Compound & Case & Theory & Remark & Segregation energy from an interstitial site in bulk NiAl (negative if bound) [eV] \\
\hline
interstitial O at the asymmetric 52.2° grain boundary (3 -4 0)/(2 -11 10) (Σ75) in CsCl-type NiAl & site ranked 1 of 141 from the most stable by a learned potential, 0.81 solute atoms per nm² & r2SCAN & not checked against measurements; counted from an added atom in the bulk, though it's lower there on a host's site; may depend on the cell's size & -2.16 \\